Calculated properties

Within HSE06 ΔSCF on r²SCAN+rVV10 geometries, a C atom (in C4H10AlO; bonded to 3 H and C; one of 2 alike) of the adsorbed product of the step AlMe2(OiPr) → AlMe(OiPr)* + Me* on bare β-Si3N4(0001) (coverage 0.67 per nm²) (remark: not checked against measurements; the surface is metastable, as it has a lower form; the product may have lower forms) is found to have a C 1s CLS (zero at C attached to 3 H and C in gas-phase Me2AlOiPr) of 0.32 eV.
Sc on Ni's site in NiSi2 (space group Fm-3m) (rich limits set by the pure elements or spontaneous vacancies, ignoring other compounds) was studied in RPBE on r²SCAN geometries (remark: not checked against measurements), where its dissolution energy of Sc from bulk Sc (Ni-rich) equals 2.89 eV and its dissolution energy of Sc from bulk Sc (Si-rich) equals 1.95 eV.
A Si atom (bonded to 3 O at 1.62 to 1.66 Å and 1 Si at 2.47 Å; 1.3 Å from the defect's centre; 5.6 Å into the amorphous SiO2 from the interface) at an O vacancy (charge 0; 5.6 Å into the amorphous SiO2 from the interface) in a stack of SiO2 on (001)-oriented Si0.5Ge0.5 strained to match the silicon lattice was studied in HSE06 (remark: one small model of the interface; the alloy is an ordered stand-in), where its ground-state intrinsic atomic orbital (IAO) charge on the silicon atom equals 1.42 e.
The band of the umbrella of CH3 bonded to C (4 modes per cell) at the reacting site after the step Si-H* + Ir(acac)3 → Si-Ir(acac)2* + Hacac on Si(100)-(2×1) with the dangling bond of each dimer atom saturated by H (1.2 nm² cell) was studied in PBEsol (remark: the product may have lower forms), where its intensity-weighted average harmonic wavenumber equals 1318 cm-1.
Within PBEsol ΔSCF on r²SCAN+rVV10 geometries, a surface As atom (bonded to 3 Ga, and to F of the adsorbate; 0.4 Å below the adsorbate-free surface's top heavy atom) beside reacted F2 (split into F (on As) and F (on Ga)) on clean (110)-oriented GaAs surface (coverage 0.74 per nm²) (remark: its lab check passed, but had no case like this; other products may be lower) is found to have an EB(As 3d5/2) − EB(substrate As 3d5/2) of 1.20 eV.
A defect pair of an oxygen monovacancy and titanium at the zirconium position (VO–TiZr) in monoclinic ZrO2 (space group No. 14) (charge +1, spin 1/2, on the O site with 3 Zr at a mean 2.09 Å, about C1 symmetry, nucleus: O with 2 Zr at 2.00 to 2.12 Å and 1 Ti at 2.11 Å, 2.11 Å from the atom with the most spin) was studied in r²SCAN on HSE06 geometries (remark: in a test radical the isotropic part was over 25% off the all-electron value), where its isotropic ¹⁷O HFCC equals 2.05 MHz and its ¹⁷O dipolar hyperfine coupling T (A∥ = a_iso + 2T) equals -2.33 MHz.
Within RPBE, Co diffusion along the Cu(111)/Ti-terminated TiN(111) coincidence interface (matched at 4:3 surface cells, rotated by 30°, TiN strained by -2.4% and -2.4%) (remark: the same calculation in r2SCAN missed its lab check; an idealized interface) is found to have an energy change on segregation from the lowest-energy site in bulk Cu (negative if energetically favourable) of -0.39 eV.
Within r2SCAN, an O atom (neighbours Ga at 1.83 Å (which has 4 O), In at 2.11 Å (5 O), Zn at 2.18 Å (4 O), In at 2.33 Å (6 O); 1.65 Å from the defect) at an O vacancy (charge +2; the missing O was bonded to 1 In, 2 Ga and 1 Zn; nearest metals Zn at 2.2 Å, Ga at 2.3 Å, Ga at 2.4 Å, In at 2.5 Å and Zn at 3.4 Å) in amorphous In-Ga-Zn oxide (In:Ga:Zn = 3:1:2) (remark: not checked against measurements; a learned potential made the glass; without the cell's charged background, about 0.2 eV higher per unit of positive charge; with the core hole its sign may differ) is found to have an O 1s binding energy shift without final-state effects, relative to the O average in the defect-free film of 0.65 eV and an initial-state oxygen 1s core-electron binding energy minus that of the same atom without the defect of 0.92 eV.
An H on metal at an O vacancy holding one H (charge -1; with two electrons trapped on metals) in amorphous InGaZnO4 was studied in LAK on r²SCAN geometries (remark: such values missed their lab check, which had only other elements; a learned potential made the glass; most sites may ionize in a larger cell; some sites aren't minima in HSE06; some sites include a lasting rearrangement of the glass; most sites are probably less stable than at charge +1), where its unsigned quadrupolar coupling C_Q of the ²H nucleus, average of 66 sites equals 0.068 MHz, its min abs(C_Q) for ²H over 66 sites equals 0.030 MHz, its unsigned quadrupolar coupling C_Q of the ²H nucleus, greatest value among 66 sites equals 0.105 MHz, its 1σ spread in the magnitude of C_Q(²H) across 66 sites equals 0.016 MHz, its ²H quadrupole coupling constant magnitude C_Q averaged over the 7 sites where the ²H bonds to 1 Ga equals 0.080 MHz and its mean magnitude of the nuclear quadrupole coupling constant C_Q of ²H over the 14 sites bonded to 1 Ga and 1 Zn equals 0.074 MHz.
An In atom (bonded to 6 O; 3.31 Å from the defect) at interstitial H (charge +1; as a hydroxyl; nearest metals Ga at 2.5 Å, In at 2.6 Å, In at 2.8 Å, In at 3.1 Å and In at 3.3 Å) in non-crystalline In–Ga–Zn oxide with [In]:[Ga]:[Zn] = 3:2:1 was studied in r2SCAN (remark: such values missed their lab check, which had only other elements; a learned potential made the glass; the sign means little, as η is near 1), where its ¹¹⁵In quadrupolar coupling constant C_Q equals 228 MHz and its quadrupolar asymmetry equals 1.
the reaction Ir(C2H4)2(acac)* → Ir(CH3C(O)CC(CH3)O)(C2H4)2* + H* on Ir(211) precovered with 4.4 Al per nm² (1.82 nm² cell, acac: acetylacetonate) was studied in r²SCAN+rVV10//rev-vdW-DF2 (remark: the same calculation in rev-vdW-DF2 missed its lab check on clean surfaces' barriers; the barrier may be far too high, as the path may not begin at the reactant's lowest pose), where its apparent activation energy relative to the gas-phase reactant equals -3.57 eV.
Within LDA, polar orthorhombic (Pca21) Hf0.25Zr0.75O2 with Ti on 6.25% of the cation sites (stress-free, one quasi-random Zr23Hf7Ti2O64 cell, uniform polarization reversal with the polar and spacer layers swapping roles) (remark: not checked against measurements) is found to have a relative energy of the reversed state (initial state = 0, dopants not redistributed) of 0.5 meV per formula unit and a switched charge density along c divided by two (Ps) of 56.8 μC/cm2.